First-principles data

- Ge (111) with a ZrGe$_{2}$ overlayer: r²SCAN interface energy 1.08 J/m^2
- Sc5Si3 on Si(110): r²SCAN interface energy 0.718 J/m^2
- IrO2 on InAlAs2(110): r²SCAN interface energy -2.61 J/m^2
- AlGaAs$_{2}$ (001) with a Zr$_{5}$Si$_{3}$ overlayer: r²SCAN interface energy 0.316 J/m^2
- GaSb (110) with an YSb overlayer: r²SCAN interface energy 0.628 J/m^2
- Ti on In2AsP(110): r²SCAN interface energy -1.66 J/m^2
- Ge (110) with an IrGe overlayer: r²SCAN interface energy 0.696 J/m^2
- BeTe (001) with an ErSi overlayer: r²SCAN interface energy -0.0346 J/m^2
- Ge (100) with a Sb overlayer: r²SCAN interface energy 0.453 J/m^2
- Ge (111) with a Hf$_{5}$Ge$_{3}$ overlayer: r²SCAN interface energy 0.939 J/m^2
- InAlAs$_{2}$ (001) with an Os overlayer: r²SCAN interface energy 1.92 J/m^2
- Ge (111) with an Au overlayer: r²SCAN interface energy 0.503 J/m^2
- Nb on SiGe(110): r²SCAN interface energy 0.111 J/m^2
- InP (100) with a NiSi$_{2}$ overlayer: r²SCAN interface energy 0.992 J/m^2
- HfGe2 on Ge(001): r²SCAN interface energy 0.983 J/m^2
- Ge (110) with a Mo overlayer: r²SCAN interface energy 1.27 J/m^2
- NiGe on InGaAs2(001): r²SCAN interface energy 1.14 J/m^2
- InGaP$_{2}$ (110) with a V overlayer: r²SCAN interface energy -0.287 J/m^2
- YSi on AlGaAs2(001): r²SCAN interface energy -0.813 J/m^2
- CdZnTe$_{2}$ (110) with a TiGe$_{2}$ overlayer: r²SCAN interface energy 1.01 J/m^2
- AlGaSb$_{2}$ (001) with a Rh overlayer: r²SCAN interface energy -1.59 J/m^2
- AlP (110) with a Mo$_{3}$Si overlayer: r²SCAN interface energy 1.55 J/m^2
- GaSb (100) with a Sn overlayer: r²SCAN interface energy 0.138 J/m^2
- Si (100) with an IrSi overlayer: r²SCAN interface energy 1.26 J/m^2
- CdTe (110) with a NbSi$_{2}$ overlayer: r²SCAN interface energy 1.44 J/m^2
- SiGe (110) with an α-FeSi$_{2}$ overlayer: r²SCAN interface energy 1.70 J/m^2
- GdSi on Ge(001): r²SCAN interface energy -0.135 J/m^2
- BAs (110) with an Y overlayer: r²SCAN interface energy -2.73 J/m^2
- Si (100) with a CoSi overlayer: r²SCAN interface energy 1.53 J/m^2
- AlP (110) with an YAs overlayer: r²SCAN interface energy 0.815 J/m^2
- Si (111) with a Ba overlayer: r²SCAN interface energy -0.302 J/m^2
- GaAs (100) with a ZrB$_{2}$ overlayer: r²SCAN interface energy 1.41 J/m^2